First-principles data

According to MACE-MPA-0 (machine-learned potential), Li2CdSiSe2Te2 (space group Fmm2) has a volume of 27.8 Å³/atom.
According to optPBE-vdW, Cu2HgSiS2TeSe (space group P1) (-1.5% biaxial strain in the (001) plane) has a calculated band gap of 0.30 eV.
According to DFT (PBEsol), rhombohedral ordered PbZnS0.5Se1.5 (space group R3m, no. 160) has a volume of 27.6 Å³/atom.
According to DFT (PBEsol), tetragonal Pb4HgSeTe4 (space group I4mm, no. 107) has a calculated band gap of 0.00 eV.
According to AM05, monoclinic Fe3Pt8 (space group C2/m, no. 12) (remark: doubtful: it includes the strain energy of another functional's geometry) has an energy of formation of -0.15 eV/atom.
According to HSE06 hybrid DFT, monoclinic Co3Au3Sn2 (space group Pm, no. 6) (remark: doubtful: it includes the strain energy of another functional's geometry) has an energy of formation of 0.04 eV/atom.
At the MS-PBEl level, monoclinic V2Ti3Si4 (space group P2_1/c, no. 14) (remark: doubtful: it includes the strain energy of another functional's geometry) shows an energy of formation of -0.53 eV/atom.
According to HSE06+D3(BJ), Sn2S3Se (space group C2/m) (+1% biaxial strain in the (001) plane) has a calculated smallest direct gap of 1.647 eV.